DFT results

| Compound | Symmetry | Functional | Result |
|---|---|---|---|
| Ir2CoNi | C2/m | BLYP | N(E) within ~0.2 eV of E$_{F}$ 1.399 states/eV per atom; ⟨v$_{F}$⟩ 3.305 10⁵ m/s; degree of spin polarisation around E$_{F}$ -14.45 %; largest local spin magnetic moment μ$_{spin}$ 1.563 μB |
| MgRh$_{2}$In | Fm$\bar{3}$m | DFT-LDA | N(E) within ~0.2 eV of E$_{F}$ 0.329 states/eV per atom; ⟨v$_{F}$⟩ 6.942 10⁵ m/s |